According to HSE06 with r²SCAN's spin-orbit shift, 1L-WSSe/1L-TiNBr (remark: unreliable, as it has next to no gap) has a calculated band gap Eg of the bottom layer of 1.60 eV and a calculated band gap Eg of the top layer of 1.90 eV.
At the HSE06 with r²SCAN's spin-orbit shift level, 1L-GaS/1L-arsenene shows a calculated band gap Eg of the bottom layer of 2.12 eV and a calculated band gap Eg of the top layer of 3.30 eV.
According to HSE06 with r²SCAN's spin-orbit shift, 1L-CF/1L-arsenene has a calculated band gap Eg of the bottom layer of 2.12 eV and a calculated band gap Eg of the top layer of 4.91 eV.
According to HSE06 with r²SCAN's spin-orbit shift, 1L-TiNBr/1L-HfNCl has a calculated band gap Eg of the bottom layer of 3.37 eV and a calculated band gap Eg of the top layer of 1.60 eV.
According to HSE06 with r²SCAN's spin-orbit shift, 1L-BN/1L-PbFI has a calculated band gap Eg of the bottom layer of 2.77 eV and a calculated band gap Eg of the top layer of 5.65 eV.
At the HSE06 with r²SCAN's spin-orbit shift level, 1L-WSeS/1L-WTeS shows a calculated band gap Eg of the bottom layer of 1.65 eV and a calculated band gap Eg of the top layer of 1.90 eV.
At the HSE06 with r²SCAN's spin-orbit shift level, Mo0.75W0.25Se2 on HfSSe shows a calculated band gap Eg of the bottom layer of 1.41 eV and a calculated band gap Eg of the top layer of 1.78 eV.
At the HSE06 with r²SCAN's spin-orbit shift level, 1L-WSi2N4/1L-ZrSSe shows a calculated band gap Eg of the bottom layer of 1.38 eV and a calculated band gap Eg of the top layer of 2.73 eV.
At the HSE06 with r²SCAN's spin-orbit shift level, Sb2Te3 on MoO3 (remark: unreliable, as it has next to no gap) shows a calculated band gap Eg of the bottom layer of 3.04 eV.
According to HSE06 with r²SCAN's spin-orbit shift, 1L-CdI2/1L-HfSeS has a calculated band gap Eg of the bottom layer of 1.41 eV and a calculated band gap Eg of the top layer of 3.12 eV.
According to HSE06 with r²SCAN's spin-orbit shift, 1L-CaFI/1L-Bi2Se3 has a calculated band gap Eg of the bottom layer of 0.915 eV and a calculated band gap Eg of the top layer of 5.25 eV.
At the HSE06 with r²SCAN's spin-orbit shift level, MgCl2 on SnS shows a calculated band gap Eg of the bottom layer of 2.13 eV and a calculated band gap Eg of the top layer of 7.44 eV.